First-principles data

r2SCAN's harmonic phonons gives B2O3-II a zero-point renormalization of the band gap at fixed lattice parameters (r2SCAN phonons) of -937 meV and a vibrational correction to E_g at room temperature and fixed lattice constants from r2SCAN lattice dynamics of -1011 meV.
r2SCAN's harmonic phonons gives Zn4Te3Se in I-42m a zero-point renormalization of the band gap at fixed lattice parameters (r2SCAN phonons) of -43 meV and a vibrational correction to E_g at room temperature and fixed lattice constants from r2SCAN lattice dynamics of -110 meV.